DFT results

LAK predicts that trigonal Pb7Sn2 (P-31m, trigonal) has a DOS near EF (about ±0.4 eV) of 0.501 states/eV per atom.
rev-vdW-DF2 gives orthorhombic Pd5SnAs2 (Immm, orthorhombic) a DOS near EF (about ±0.4 eV) of 0.508 states/eV per atom.
LDA gives ε-Fe2N-type W2C a DOS near EF (about ±0.4 eV) of 0.558 states/eV per atom.
r2SCAN gives a neutral Y vacancy in YRh2As2 (P4/nmm) (30-atom cell) a DOS near EF (about ±0.4 eV) of 0.562 states/eV per atom.
r²SCAN+D3(BJ) gives the neutral V_S defect (site 1 of 4) in trigonal Hf3Zr2S8Te2 (P-3m1, trigonal) (periodic cell with 45 atoms) a DOS near EF (about ±0.4 eV) of 0.298 states/eV per atom.
LDA gives Rh3Al (P4/mbm) a DOS near EF (about ±0.4 eV) of 0.879 states/eV per atom.
r²SCAN+SOC predicts that the neutral In_Ba defect (18-fold site) in hexagonal Ba3In5 (P63/mmc, hexagonal) (periodic cell with 32 atoms) has a DOS near EF (about ±0.4 eV) of 0.512 states/eV per atom.
PBEsol+SOC predicts that Zr2VCo3 (R-3m) has a DOS near EF (about ±0.4 eV) of 1.050 states/eV per atom.